{"formula": "ordered AlSe₀.₅S₀.₅", "sg": "P-6m2, no. 187", "xc": "PBE+D3", "effective mass of electrons [m₀]": 0.51}
{"formula": "Li₂PbGeS₄", "sg": "I-4, no. 82", "xc": "PBE+D3(BJ)", "effective mass of electrons [m₀]": 0.91}
{"formula": "ordered In₀.₅Al₁.₅S₃", "sg": "Cm, no. 8", "xc": "r²SCAN", "effective mass of electrons [m₀]": 0.56}
{"formula": "monoclinic nickel tungstate", "xc": "GGA-PBE", "effective mass of electrons [m₀]": 0.93}
{"formula": "cubic Ca₃PCl₃", "case": "lattice parameters set to Ca₃AsCl₃ values", "xc": "PBE+D3", "effective mass of electrons [m₀]": 0.47}
{"formula": "ordered Ga₀.₇₅Al₀.₂₅P", "sg": "Pmm2, no. 25", "case": "under uniaxial strain of -2% in the [001] direction", "xc": "GGA-PBE", "effective mass of electrons [m₀]": 0.32}
{"formula": "palmierite-type strontium orthovanadate", "case": "under uniaxial strain of -1.2% in the [0001] direction", "xc": "r²SCAN", "effective mass of electrons [m₀]": 2.19}
{"formula": "Sr₃HfZr₂O₉", "sg": "P4/mmm, no. 123", "xc": "r²SCAN", "effective mass of electrons [m₀]": 0.52}
{"formula": "MoO2Br2", "sg": "Cc", "xc": "r²SCAN", "effective mass of electrons [m₀]": 0.99}
{"formula": "indium monosulfide", "case": "two-dimensional crystal, uniaxial ε = -2.4% along the shortest lattice translation", "xc": "r²SCAN", "effective mass of electrons [m₀]": 0.27}
{"formula": "ordered GaP₀.₅As₀.₅", "sg": "Cm, no. 8", "xc": "GGA-PBEsol", "effective mass of electrons [m₀]": 0.07}
{"formula": "ScGa₂BP₄", "sg": "Pm, no. 6", "case": "at p = 4 GPa", "xc": "GLLB-SC", "effective mass of electrons [m₀]": 0.56}
{"formula": "ordered GeS₀.₂₅Se₀.₇₅", "sg": "Pm, no. 6", "case": "+1% [010] uniaxial strain, lateral dimensions fixed", "xc": "rev-vdW-DF2", "effective mass of electrons [m₀]": 0.26}
{"formula": "GeBiSb₃Te₇", "sg": "P3m1, no. 156", "xc": "r2SCAN+rVV10", "effective mass of electrons [m₀]": 0.20}
{"formula": "BaAg₂SnS₄", "sg": "I222, no. 23", "case": "under biaxial strain of +0.5% in the (001) plane", "xc": "GGA-PBEsol", "remark": "doubtful: the gap is so narrow that the bands may be inverted", "effective mass of electrons [m₀]": 0.30}
{"formula": "ZrWO₅", "sg": "Pmn2₁, no. 31", "case": "under biaxial strain of +1.2% in the (010) plane", "xc": "GGA-PBEsol", "effective mass of electrons [m₀]": 0.61}
{"formula": "perovskite barium stannate", "case": "under uniaxial strain of -0.5% in the [001] direction", "xc": "GLLB-SC", "effective mass of electrons [m₀]": 0.21, "expt.": "BaSnO3 (Pm-3m): electron mass = 0.35 m_e (film, 9e+19 carriers per cm³, La-doped, heteroepitaxial on SrTiO3, IR spectroscopy)"}
{"formula": "BaAl2ZrO6", "sg": "P4/mmm", "xc": "GGA-PBEsol", "effective mass of electrons [m₀]": 0.58}
{"formula": "LuYAl₂O₆", "sg": "R32, no. 155", "case": "under biaxial strain of +1% in the (0001) plane", "xc": "GGA-PBE", "effective mass of electrons [m₀]": 0.58}
{"formula": "Cs2NaAuCl6", "sg": "I4/mmm", "case": "+2.4% biaxial strain in the (110) plane", "xc": "PBE+D3(BJ)", "effective mass of electrons [m₀]": 1.68}
{"formula": "Ge₂SiN₄", "sg": "Pm, no. 6", "case": "(001)-plane biaxial strain: +3%, cell clamped out of plane", "xc": "GGA-PBEsol", "effective mass of electrons [m₀]": 0.29}
{"formula": "Cu₃TeS₃Cl", "sg": "R3m, no. 160", "case": "under biaxial strain of +2% in the (0001) plane", "xc": "WC", "effective mass of electrons [m₀]": 0.33}
{"formula": "W2Mo2Se3Te5", "sg": "P3m1", "case": "+1% uniaxial strain along [0001]", "xc": "DFT-LDA", "remark": "doubtful", "effective mass of electrons [m₀]": 0.46}
{"formula": "AlGa₂PAs₂", "sg": "Imm2, no. 44", "xc": "r²SCAN", "remark": "doubtful", "effective mass of electrons [m₀]": 0.36}
{"formula": "Pb₂TiHfO₆", "sg": "Pmm2, no. 25", "case": "(001)-plane biaxial strain: -3%, cell clamped out of plane", "xc": "GGA-PBE", "remark": "doubtful", "effective mass of electrons [m₀]": 0.95}
{"formula": "Cs2Al2SO3", "sg": "R-3m", "case": "+1.5% biaxial strain in the (0001) plane", "xc": "GGA-PBE", "effective mass of electrons [m₀]": 0.34}
{"formula": "Ga₃AlP₃As", "sg": "Cm, no. 8", "case": "under biaxial strain of +3% in the (001) plane", "xc": "r²SCAN", "remark": "doubtful", "effective mass of electrons [m₀]": 0.22}
{"formula": "YAlN₂", "sg": "P3m1, no. 156", "xc": "GGA-PBE", "effective mass of electrons [m₀]": 0.25}
{"formula": "BaPbZr₂O₆", "sg": "Pmm2, no. 25", "case": "under biaxial strain of +3% in the (100) plane", "xc": "GGA-PBE", "remark": "doubtful", "effective mass of electrons [m₀]": 0.74}
{"formula": "MgMnS2", "sg": "P-4m2", "xc": "TPSS", "remark": "doubtful", "effective mass of electrons [m₀]": 1.28}
{"formula": "PbSnCSe", "sg": "R3m", "case": "at 2 GPa", "xc": "GLLB-SC", "effective mass of electrons [m₀]": 0.42}
{"formula": "Hf2ZrSiO8", "sg": "R3m", "xc": "r²SCAN", "effective mass of electrons [m₀]": 1.34}